1. α-cristobalite SiO2(101) with 4.9 single silanols per nm², etch step (*O)2GeF2 + H2O(g) → (*O)GeF2(OH) + *OH (H2O breaking the Ge-O back bond; once the site has reacted with 1 HF; Ge in place of the reacting Si atom), 1.63 nm² cell: r²SCAN+rVV10 pre-reaction highest occupied energy level of the slab with respect to vacuum -8.33 eV, E_LUMO − E_vac of the slab before reaction -2.11 eV, change Δp in the outward component of the cell's electric dipole moment from the starting surface to the activated complex -0.22 e Å
2. NH2-functionalized Si(100)-(2×1) with one NH2/H pair on each dimer, identically oriented throughout the row, reaction N-H* + AlMe2(OiPr) → N-AlMe(OiPr)* + CH4 (first ligand exchange), 1.18 nm² cell: r²SCAN+rVV10 (remark: its k-points omit Γ, so the gap may be too wide) vacuum-aligned highest occupied eigenvalue of the initial slab -4.54 eV, vacuum-referenced LUMO level of the slab prior to the reaction -3.02 eV, slab HOMO energy vs. vacuum after reaction (any gas-phase product removed) -4.13 eV
3. a-HfO2 with a surface OH coverage of 6.7 per nm², full inhibitor layer of butyltrihydroxysilane (bound by Si(nBu)(OH)3 + OH* → SiC4H11O3* + H2O), 1.19 nm² cell, 4.2 molecules per nm²: r²SCAN+rVV10 (remark: one patch of a glass that a learned potential made; sensitive to the site; some protons have moved) slab E_HOMO (vacuum level = 0) -6.14 eV, E_CBM − E_vac of the slab -1.73 eV
4. (100) germanium with a 2×1 dimer reconstruction and every dimer atom singly H-terminated, etch step (*Ge)2(*GeH)GeH + H2O(g) + H2O(g) → (*Ge)2GeH(OH) + *GeH2 + H2O(g) (H2O breaking the Ge-Ge dimer bond, with a second H2O as the proton's relay), 1.28 nm² cell: r²SCAN+rVV10 (remark: its k-points omit Γ, so the gap may be too wide) pre-reaction highest occupied energy level of the slab with respect to vacuum -4.92 eV, E_LUMO − E_vac of the slab before reaction -3.54 eV, slab HOMO energy vs. vacuum after reaction, with any gas-phase product removed -4.80 eV, lowest unoccupied energy level of the slab relative to vacuum after the reaction step and removal of any gaseous product -3.31 eV
5. β-Si3N4(0001) surface with 6.0 F atoms and 6.0 NH groups per nm², etch step (*N)2(*NH)SiF + H2O(g) → (*N)2SiF(OH)···*NH2 (H2O adding across the Si-N back bond (to *NH)), 1.50 nm² cell: r²SCAN+rVV10 (remark: one edge is a state of the slab's back) pre-reaction highest occupied energy level of the slab with respect to vacuum -6.26 eV, E_LUMO − E_vac of the slab before reaction -1.67 eV